PET-OMat-S (machine-learned potential) predicts that nickel substituting for palladium in PdTiTe4 (space group P-3m1, #164) (1 of 4 replaced) (remark: doubtful: it includes the strain energy of another functional's geometry) has a substitution energy of 0.2 eV.
SevenNet-0 (machine-learned potential) predicts that germanium substituting for zinc (site 2 of 2) in 4H-zinc sulfide (1 of 16 replaced) has a substitution energy of 2.0 eV.
DFT (PBEsol) predicts that Zn substituting for Nb in δ′-NbN (space group P63/mmc) (1 in 18) has a substitution energy of 3.4 eV.
HSE06 hybrid DFT predicts that zirconium substituting for hafnium in SnPdHf (space group P6_3mc, #186) (1 of 12 replaced) has a substitution energy of -0.3 eV.
PET-OMat-S (machine-learned potential) predicts that nickel substituting for silver in silver indium selenide (AgInSe2) (space group R-3m, #166) (1 of 7 replaced) has a substitution energy of 0.6 eV.
PET-OMat-S (machine-learned potential) predicts that S substituting for Te (site 1 of 2) in CsLaTe2 (space group R3m) (1 in 14) has a substitution energy of -0.6 eV.
HSE06 hybrid DFT gives silver substituting for indium in In3Pd4 (space group R-3, #148) (1 of 12 replaced) a substitution energy of 1.0 eV.
HSE06 hybrid DFT predicts that copper substituting for platinum in NiPtRhW (space group I-4m2, #119) (1 of 8 replaced) (remark: doubtful: it includes the strain energy of another functional's geometry) has a substitution energy of 1.3 eV.
SevenNet-0 (machine-learned potential) gives zirconium substituting for scandium (4-fold site) in Sc4MgCaO8 (space group R3m, #160) (1 of 16 replaced) a substitution energy of 0.7 eV.
HSE06 hybrid DFT predicts that platinum substituting for silver (6-fold site) in silver sulfide (Ag2S) (space group Cmcm, #63) (1 of 16 replaced) has a substitution energy of 1.0 eV.
r2SCAN meta-GGA gives palladium substituting for cobalt (next to 6 Co, 1 Mg and 7 Ti) in Co4Ti3Mg (space group R-3m, #166) (1 of 16 replaced) a substitution energy of -0.3 eV.
PET-OMat-S+D3(BJ) (machine-learned potential) gives cadmium substituting for zinc in zinc cyanamide (ZnCN2) (space group I-42d, #122) (1 of 12 replaced) a substitution energy of 0.7 eV.
r²SCAN-L predicts that Sb substituting for W in MnWN2 (space group P63/mmc) (1 in 8) (remark: doubtful: it includes the strain energy of another functional's geometry) has a substitution energy of 5.5 eV.
r²SCAN+rVV10 predicts that Co substituting for Pd (4-fold site) in Y2Pd3RhGe4 (space group C222) (1 in 9) (remark: doubtful: it includes the strain energy of another functional's geometry) has a substitution energy of 0.6 eV.
PET-MAD-S 1.6 (machine-learned potential) predicts that lead substituting for magnesium (next to 8 Pt and 4 Zn) in ZnPt4Mg3 (space group C2/m, #12) (1 of 12 replaced) has a substitution energy of 2.5 eV.
HSE06 hybrid DFT predicts that fluorine substituting for oxygen (site 2 of 2) in Sn2TiO6 (space group P4_2/mnm, #136) (1 of 24 replaced) has a substitution energy of -0.2 eV.